Calculated properties

[optB86b-vdW] parallel-stacked bilayer WS2 along the AbA BcB → AbA CaC sliding path, bottom-up stacking notation, uppercase anions (remark: not checked against measurements): peak interlayer shear stress = 463 MPa
[rev-vdW-DF2] an antiparallel bilayer of SnS2 sliding from AbC AcB to AbC BaC stacking, sites lettered from the bottom, anions in capitals (remark: not checked against measurements): peak interlayer shear stress = 395 MPa